Calculated properties

tetragonal Sn (tin) in I41/amd, no. 141, white-tin-type structure, in shear on (010) along [100], other stresses relaxed | r2SCAN (remark: not checked against measurements) | engineering shear strain γ at the ideal shear strength: 15.8 %
otherwise H-covered 3C-SiC(001)-2×1, reaction CH3* → CH2* + H* (decomposition of an adsorbed fragment; the group's H moves to a surface Si atom that is bonded to its site) at the two atoms of one dimer (Si-CH3 and bare Si), 1.52 nm² cell | RPBE//r2SCAN+rVV10 (remark: r2SCAN+rVV10 missed its lab check on barriers) | reaction barrier: 2.26 eV | reverse activation barrier E_a(rev): 1.60 eV
cubic GaSb (gallium antimonide) in F-43m, no. 216, recoil event initiated on the antimony sublattice, bonded to 4 Ga, 144-atom cell at 0 K, kicked about 3° off [110], 33° from pointing at a bonded neighbour, on a line that passes 0.2 Å from the Sb atom 4.3 Å ahead | r2SCAN molecular dynamics | peak kinetic energy of the most energetic secondary recoil for a primary recoil of 6.91 eV: 2.2 eV | peak kinetic energy of the most energetic secondary recoil for a primary recoil of 8.29 eV: 2.4 eV | peak kinetic energy of the most energetic secondary recoil for a primary recoil of 9.95 eV: 2.9 eV | peak kinetic energy of the most energetic secondary recoil for a primary recoil of 11.9 eV: 3.3 eV | peak kinetic energy of the most energetic secondary recoil for a primary recoil of 14.3 eV: 3.9 eV | peak kinetic energy of the most energetic secondary recoil for a primary recoil of 15.7 eV: 4.2 eV
amorphous Ru45Al30C25, melt-quenched | r2SCAN on PBEsol geometries (remark: some light atoms bonded to each other; a learned potential made the glass) | approximate relative weight of Ru states in the projected DOS at E_F: 93 % | approximate relative weight of Al states in the projected DOS at E_F: 3 % | approximate relative weight of C states in the projected DOS at E_F: 5 %
monoclinic zirconia in P21/c, no. 14, substitutional Ga on the Zr site paired with substitutional F on the O site, charge +1, spin 1/2, on the O site with 3 Zr at a mean 2.09 Å, about C1 symmetry, nucleus: O with 1 Ga at 1.90 Å and 2 Zr at 2.10 to 2.15 Å, 2.67 Å from the atom with the most spin | HSE06 (remark: a lower, rearranged state exists) | ¹⁷O A_iso: -5.08 MHz | ¹⁷O anisotropic hfi parameter (A∥ − a)/2: -5.82 MHz | ¹⁷O quadrupole coupling constant: -3.38 MHz | nuclear quadrupole coupling asymmetry η: 0.32 | Voronoi atomic spin population ρ: 0.030 electrons | spin-up minus spin-down s occupation in the atom's PAW sphere: 0.001 electrons
an extra C atom in amorphous Ti42C17N41, in one cell, at the highest saddle of the easiest endless path, with nearby atoms C 1.36, Ti 2.00, Ti 2.01, Ti 2.22 Å away, without zero-point energy | PBEsol on rescaled r2SCAN geometries (remark: not checked against measurements; the glass itself settled at a saddle, which makes this unsure; a most stable site has a host atom moved to another place, and a lower one may have been missed; an unconverged hop may be higher; exchange with the host's own atoms wasn't searched, and may be easier; for H in metallic glasses such barriers are mostly above the measured ones; a learned potential made the glass) | activation energy for diffusion: 3.26 eV
F-decorated V_O near the interface between the (100) face of orthorhombic Hf0.5Zr0.5O2 and amorphous SiO2, 5.9 Å into the orthorhombic Hf0.5Zr0.5O2 from interface 1 | HISS (remark: one site in one model; not checked against measurements) | passivation energy ΔE_pass relative to gas-phase F2 (negative = exothermic), E_F at midgap of orthorhombic Hf0.5Zr0.5O2: -5.49 eV | passivation reaction energy (negative if exothermic) from HF, releasing 1/2 H2 (Fermi level at mid-gap of orthorhombic Hf0.5Zr0.5O2): -2.45 eV
gas-phase oxidative addition WCp2 + NH3 → WH(NH2)Cp2 | transition-state theory with Eckart tunneling on ωB97M-V//ωB97X-D3(BJ) (remark: this method missed its lab check on rates; needs a change of spin, so may be far slower; another path, which needs no crossing of spins, may set the rate; may be far slower at low pressure; strong spin-orbit coupling is left out) | decadic logarithm of the fraction of reactive collisions for the singlet pathway in the infinite-pressure limit at 100 °C: -10.2 | decadic logarithm of the fraction of reactive collisions for the singlet pathway in the infinite-pressure limit at 200 °C: -9.1 | decadic logarithm of the fraction of reactive collisions for the singlet pathway in the infinite-pressure limit at 300 °C: -8.3 | decadic logarithm of the fraction of reactive collisions for the singlet pathway in the infinite-pressure limit at 400 °C: -7.6
fluorine-passivated Si(100)-2×1 surface with a single F on every dimer atom, C atom (in C6H18N3Sn; bonded to 3 H and N; one of 6 alike) of reacted Sn(NMe2)4 (split into C6H18FN3Sn (with F from the slab, with no bond to the surface) and C2H6N (on Si)), coverage 0.85 per nm² | HSE06 ΔSCF on r2SCAN+rVV10 geometries (remark: not checked against measurements; other products may be lower) | C 1s core-electron binding energy shift (ΔCEBE) relative to C attached to 3 H and one N in gaseous Sn(N(CH3)2)4: 0.49 eV
amorphous InGaZnO_x (In/Ga/Zn molar ratio 1/4/1), O atom (bonded to 1 In, 1 Ga and 1 Zn; 3.63 Å from the defect) at an O vacancy holding one H (charge +1; as H on metal; the missing O was bonded to 1 In, 1 Ga and 2 Zn; nearest metals Zn at 1.9 Å, Zn at 1.9 Å, In at 2.2 Å, Ga at 2.5 Å and Ga at 3.6 Å) | r2SCAN (remark: not checked against measurements; a learned potential made the glass; without the cell's charged background, about 0.2 eV higher per unit of positive charge; with the core hole its sign may differ) | initial-state contribution to the O 1s binding energy shift from the average over O atoms in the defect-free film: -0.33 eV | initial-state oxygen 1s core-electron binding energy minus that of the same atom without the defect: 0.05 eV
W deposition on an W(110) substrate by thermal ALD with sequential exposures to WOF4 and then (CH3)3CNH2, doses: 10 Pa for 2 s then 100 Pa for 10 s, with 5 s purges | a mean-field microkinetic model on optB88-vdW//rev-vdW-DF2 (worse than guessing on published processes) (remark: this model missed its lab check; saturation is unsure, as dense layers rebuild the surface; no growth of W; that may be false, as this functional puts deposition too far uphill; the outcome rests on a by-product's vapour pressure, which is very unsure) | net W gain per ALD cycle at a substrate temperature of 200 °C: 0.00 atoms/nm²
amorphous InGaZnO_x (In/Ga/Zn molar ratio 1/3/6), Zn atom (bonded to 4 O; 2.97 Å from the defect) at interstitial H (charge -1; as a hydroxyl; nearest metals Zn at 2.2 Å, Zn at 2.4 Å, Ga at 2.4 Å, Zn at 2.7 Å and Zn at 2.8 Å) | LAK on r2SCAN geometries (remark: such values missed their lab check; a learned potential made the glass; metals trap two of the electrons, and in HSE06 such forms are almost never as stable as charge +1; includes a lasting rearrangement of the glass) | ⁶⁷Zn quadrupolar coupling constant C_Q: 28.9 MHz
subsurface N interstitial at the Rh(211) stepped surface, the most weakly bound atom of an adsorbed layer of 5.6 N atoms/nm² (4 per cell), with the others left on the surface, most stable site 2.15 to 4.3 Å deep | r2SCAN+rVV10 on rescaled rev-vdW-DF2 geometries (remark: the same calculation in rev-vdW-DF2 missed its lab check on pure metals; the slab may have a lower magnetic state; reference state: metastable, as a structure with two adatoms bonded lies lower) | energy relative to the N adatom: 1.72 eV
gas-phase IrF6 + In(CH3)3 ligand-exchange product complex before dissociation into Ir(CH3)F5 and In(CH3)2F, quartet | PW6B95-D3(BJ)//ωB97X-D3(BJ) (remark: not checked against measurements; strong spin-orbit coupling is left out) | relative enthalpy ΔH at 298 K (isolated reactants taken as zero): -326.4 kJ/mol
amorphous InGaZnO4 with 6.9 OH per nm², reaction O-H* + InMe2(dmp) → O-InMe(dmp)* + CH4 (first ligand exchange; dmp = 3-dimethylaminopropyl), 1.16 nm² cell | r2SCAN+rVV10 (remark: this method missed its lab check on barriers; one patch of a glass that a learned potential made) | E(TS) − E(adsorbed reactants): 0.70 eV | E_TS relative to the separated reactants: -0.55 eV | back-reaction barrier from the surface-bound products: 1.83 eV | overall barrier E_b (biggest climb from any state to a downstream state, up to and including desorption): 0.70 eV
intermediate in the aqueous oxidation of the Si-Si bond of SiH(OSiH3)(SiH3)-SiH3 (a cluster model of silicon's native oxide) by H2O2 with NH3, 3 further explicit waters, etchant at 1 mol/L, its parts already together, multistep oxidation; at this point: adduct | ωB97M-V/SMD//B3LYP-D4 | Wiberg bond index (WBI) for the Si-Si bond to the departing group: 0.95 | IAO-derived charge of the silicon center: 0.68 e | q_IAO(leaving Si): 0.33 e